Calculations on an isolated Sb⁰–W⁰ atom pair (spin treatment: unrestricted, state: lowest found) with scalar-relativistic r2SCAN yield an expectation value of S² (0.4 Å apart) of 1.76, an expectation value of S² (0.45 Å apart) of 1.75, an expectation value of S² (0.5 Å apart) of 3.76, an expectation value of S² (0.6 Å apart) of 0.75, an expectation value of S² (0.7 Å apart) of 0.75 and an expectation value of S² (0.8 Å apart) of 0.75.

Calculations on an isolated Ti⁰–Xe⁰ atom pair (spin treatment: unrestricted, state: lowest found) with scalar-relativistic r2SCAN yield an expectation value of S² (1.2 Å apart) of 6.07, an expectation value of S² (1.3 Å apart) of 6.02, an expectation value of S² (1.4 Å apart) of 6.03, an expectation value of S² (1.5 Å apart) of 6.02, an expectation value of S² (1.6 Å apart) of 2.28 and an expectation value of S² (1.8 Å apart) of 6.01.